We ran PET-MAD-S 1.6 (machine-learned potential) on YScN2 in P3m1 (under uniaxial strain of +2% in the [0001] direction) and found that its total energy per atom referenced to zero strain is 5.463 meV/atom and its applied uniaxial stress (σ > 0 for tension) is 6.705 GPa.
We ran MACE-MPA-0 (machine-learned potential) on Sr2TiNbO6 in P4/mmm (-3% biaxial strain in (001), no Poisson relaxation) and found that its total energy per atom referenced to zero strain is 34.66 meV/atom and its average in-plane normal stress (+ tensile, − compressive) is -15.63 GPa.
We ran PBE on GaAlO3 in R3 (biaxially strained by +1.5% in the (0001) plane) and found that its total energy per atom referenced to zero strain is 6.203 meV/atom and its average in-plane normal stress (+ tensile, − compressive) is 6.946 GPa.
We ran PBEsol on Rb4ZrSe4 in P-43m (+2% biaxial strain in (110), no Poisson relaxation) and found that its total energy per atom referenced to zero strain is 2.904 meV/atom and its average in-plane normal stress (+ tensile, − compressive) is 0.625 GPa.